Calculated properties

DD-r2SCAN run on monoclinic zirconia (P2₁/c), Zr self-interstitial, spin magnetic moments of 0 and 1 μB in charge states 0 and -1, respectively, metastable in charge state 0 (remark: a lower electronic state was found; one vibration describes it poorly; such values missed their lab check) finished: Huang Rhys factor (charge 0, from the geometry of charge -1) = 35, effective phonon energy (charge 0, along the 0/-1 configuration coordinate) = 14 meV, effective phonon energy (charge -1, along the 0/-1 configuration coordinate) = 22 meV
r2SCAN ΔSCF run on a-GaZnO (Ga:Zn = 1:1), O atom (neighbours Ga at 1.79 Å (which has 4 O), Ga at 1.81 Å (5 O), Zn at 2.03 Å (4 O)), pristine, quenched model 3 (remark: not checked against measurements; a learned potential made the glass) finished: core-level O 1s binding-energy shift (relative to its element's mean in the defect-free film) = -0.67 eV
DD-r2SCAN + one-dimensional multiphonon theory with HSE06 coupling run on rutile tin dioxide, substitutional Cr on the Sn site, total magnetization (μB): 2 for q = 0, 3 for q = -1 (remark: other routes probably dominate; such values missed their lab check badly, and real capture can be far faster) finished: direct multiphonon capture cross-section at 300 K (electron capture at charge 0) = 3.7e-22 cm²
r2SCAN meta-GGA run on polar orthorhombic (Pca21) Hf0.25Zr0.75O2 with La on 12.5% of the cation sites and compensating vacancies on 3.12% of the O sites, stress-free, one quasi-random Zr21Hf7La4O62 cell, uniform polarization reversal with oxygen crossing the cation planes, through Pbcm (remark: not checked against measurements; the polar phase is strongly distorted; includes an atom's hop to another site) finished: switching barrier = 180.3 meV per formula unit, energy of the reversed state relative to the start, with the dopants left in place = 28.0 meV per formula unit, spontaneous polarization (half the charge switched along c) = 75.4 μC/cm²